DFT results

| formula | space group | system | functional | result |
|---|---|---|---|---|
| WSi3C4 | Amm2, No. 38 | -3% biaxial strain in the (001) plane | PBEsol | density of states within about 0.2 eV of the Fermi level 0.301 states/eV per atom; energy relative to the unstrained cell 19.40 meV/atom; mean in-plane stress, positive in tension -10.12 GPa |
| Sc2Sb | P4/nmm, No. 129 | - | optB86b-vdW | density of states within about 0.2 eV of the Fermi level 0.903 states/eV per atom |
| AgIr2In3 | P4/mmm, No. 123 | on the lattice of Cd3Ir2Ag | r2SCAN | density of states within about 0.2 eV of the Fermi level 0.512 states/eV per atom |
| tantalum disulfide | R-3m, No. 166 | +6.75% shear strain between [11-20] and [1-100] | optB86b-vdW | density of states within about 0.2 eV of the Fermi level 0.504 states/eV per atom; mean Fermi velocity 5.344 10⁵ m/s; energy relative to the unstrained cell 17.72 meV/atom; shear stress 4.292 GPa |
| WVNbTi | F-43m, No. 216 | at 1.5 GPa | HSE06 | density of states within about 0.2 eV of the Fermi level 1.282 states/eV per atom; mean Fermi velocity 4.653 10⁵ m/s |
| Nb2Si3C5 | P3m1, No. 156 | - | OFR2 | density of states within about 0.2 eV of the Fermi level 0.379 states/eV per atom |
| LaAu2GeSi | I4mm | - | r2SCAN+SOC | density of states within about 0.2 eV of the Fermi level 0.273 states/eV per atom |
| Sc4N2SbTe | P-6m2, No. 187 | - | r2SCAN | density of states within about 0.2 eV of the Fermi level 0.668 states/eV per atom |
| CoPdSi4 | R-3m | - | WC | density of states within about 0.2 eV of the Fermi level 0.178 states/eV per atom |
| Cu2Al | I4/mmm | on the lattice of Au2Al | r2SCAN+rVV10 | density of states within about 0.2 eV of the Fermi level 0.298 states/eV per atom; mean Fermi velocity 10.10 10⁵ m/s |
| tantalum monoboride | Cmcm, No. 63 | - | MS0 | density of states within about 0.2 eV of the Fermi level 0.203 states/eV per atom; mean Fermi velocity 6.880 10⁵ m/s |
| InNb5 | P-62m, No. 189 | on the lattice of Zr5In | PBEsol | density of states within about 0.2 eV of the Fermi level 1.483 states/eV per atom; Drude plasma energy (mean over directions) 3.225 eV; Drude plasma energy (in the basal plane) 3.218 eV; Drude plasma energy (along c) 3.239 eV; resistivity times mean free path, ρλ (mean over directions) 11.91 10⁻¹⁶ Ω m²; resistivity times mean free path, ρλ (in the basal plane) 12.23 10⁻¹⁶ Ω m² |
| Al3InN2As2 | P3m1, No. 156 | +3.6% shear strain between [1-100] and [11-20] | SOGGA | density of states within about 0.2 eV of the Fermi level 0.097 states/eV per atom; energy relative to the unstrained cell 2.469 meV/atom; shear stress 1.166 GPa |
| SrMgPtGe2 | I-4m2 | +0.75% biaxial strain in the (001) plane | r2SCAN | density of states within about 0.2 eV of the Fermi level 0.325 states/eV per atom; energy relative to the unstrained cell 1.018 meV/atom; mean in-plane stress, positive in tension 0.959 GPa |
| BiAg3Se4 | C2/m, No. 12 | - | GAM | density of states within about 0.2 eV of the Fermi level 0.429 states/eV per atom |
| Pt4Ir | I4/m, No. 87 | -2% uniaxial strain along [110] | MS-PBEl | density of states within about 0.2 eV of the Fermi level 1.436 states/eV per atom; energy relative to the unstrained cell 5.483 meV/atom; uniaxial stress, positive in tension -6.019 GPa |
| ZrWNb2 | Fm-3m | - | MS0 | density of states within about 0.2 eV of the Fermi level 1.343 states/eV per atom; mean Fermi velocity 5.015 10⁵ m/s |
| Zn4AgHf | P4/mmm, No. 123 | - | LDA | density of states within about 0.2 eV of the Fermi level 0.368 states/eV per atom |
| ZnCuAgGeTe4 | I-4, No. 82 | - | LDA | density of states within about 0.2 eV of the Fermi level 0.122 states/eV per atom |
| Pd2ScMg2 | C2/m, No. 12 | - | BEEF-vdW | density of states within about 0.2 eV of the Fermi level 0.583 states/eV per atom |
| Ga2Au2Y | I4/mmm, No. 139 | - | r2SCAN | density of states within about 0.2 eV of the Fermi level 0.432 states/eV per atom; Drude plasma energy (mean over directions) 6.062 eV; Drude plasma energy (in the basal plane) 6.541 eV; Drude plasma energy (along c) 4.965 eV; resistivity times mean free path, ρλ (mean over directions) 11.41 10⁻¹⁶ Ω m²; resistivity times mean free path, ρλ (in the basal plane) 9.926 10⁻¹⁶ Ω m² |
| TaZn2Al | P4/mmm | - | r2SCAN+SOC | density of states within about 0.2 eV of the Fermi level 0.214 states/eV per atom |
| Y2Pt2In | Immm | - | HSE06 | density of states within about 0.2 eV of the Fermi level 0.419 states/eV per atom |
| Pd2KP2 | I4/mmm, No. 139 | - | r2SCAN | density of states within about 0.2 eV of the Fermi level 0.433 states/eV per atom; Drude plasma energy (mean over directions) 5.075 eV; Drude plasma energy (in the basal plane) 6.158 eV; Drude plasma energy (along c) 1.197 eV; resistivity times mean free path, ρλ (mean over directions) 13.58 10⁻¹⁶ Ω m²; resistivity times mean free path, ρλ (in the basal plane) 9.236 10⁻¹⁶ Ω m² |
| B2 AlPt | - | - | PBEsol | density of states within about 0.2 eV of the Fermi level 0.335 states/eV per atom; mean Fermi velocity 9.434 10⁵ m/s |
| MgLi | P-6m2, No. 187 | - | HSE06 | density of states within about 0.2 eV of the Fermi level 0.414 states/eV per atom |
| TiTa2Si2C5 | P3m1, No. 156 | - | WC | density of states within about 0.2 eV of the Fermi level 0.326 states/eV per atom |
| ordered Sn0.5Ge0.5 | Cm, No. 8 | - | LDA | density of states within about 0.2 eV of the Fermi level 0.139 states/eV per atom |
| In4NP3 | R3m, No. 160 | - | r2SCAN+D3(BJ)-ATM | density of states within about 0.2 eV of the Fermi level 0.044 states/eV per atom |
| CaCuSi3 | I4mm | on the lattice of CaPtSi3 | r2SCAN | density of states within about 0.2 eV of the Fermi level 0.193 states/eV per atom; Drude plasma energy (mean over directions) 5.658 eV; Drude plasma energy (in the basal plane) 6.683 eV; Drude plasma energy (along c) 2.590 eV; resistivity times mean free path, ρλ (mean over directions) 17.82 10⁻¹⁶ Ω m²; resistivity times mean free path, ρλ (in the basal plane) 13.32 10⁻¹⁶ Ω m² |
| ordered PtSe1.5Te0.5 | P3m1, No. 156 | - | rVV10 | density of states within about 0.2 eV of the Fermi level 0.321 states/eV per atom |
| AgTi2 | I4/mmm, No. 139 | -2% uniaxial strain along [100] | HSE06 | density of states within about 0.2 eV of the Fermi level 0.426 states/eV per atom; mean Fermi velocity 4.948 10⁵ m/s; energy relative to the unstrained cell 3.004 meV/atom; uniaxial stress, positive in tension -2.986 GPa |